{"compound": "a-InGaZnO₄ at a low density of 5.53 g/cm³", "system": "O atom (bonded to 2 In and 1 Ga; 2.60 Å from the defect) at an O vacancy (charge 0; the missing O was bonded to 1 In, 1 Ga and 1 Zn; nearest metals Ga at 1.5 Å, Zn at 1.7 Å, In at 2.1 Å, Ga at 2.8 Å and Ga at 3.3 Å)", "method": "r²SCAN", "remark": "not checked against measurements; a learned potential made the glass; with the core hole its sign may differ", "initial-state O 1s binding-energy shift (relative to its element's mean in the defect-free film) [eV]": 0.70, "initial-state O 1s binding-energy shift (relative to the same atom without the defect) [eV]": 0.20}